Calculated properties

Measurements on KNO2 (R-3m) find a refractive index of 1.466 (at 589 nm, in the basal plane). We ran r2SCAN on KNO2 in Cm and found that its RI for light linearly polarised in the direction θ = 56° (from z), φ = 180° (from x) is 1.331, its RI for light linearly polarised in the direction θ = 34° (from z), φ = 0° (from x) is 1.406 and its refractive index for light polarized along the b axis is 1.550.

When SnCdLi2S4 in Pmn21 is calculated with r2SCAN, the index of refraction for a-polarized light is 2.177, the refractive index for light polarized along the b axis is 2.081 and the index of refraction for c-polarized light is 2.158.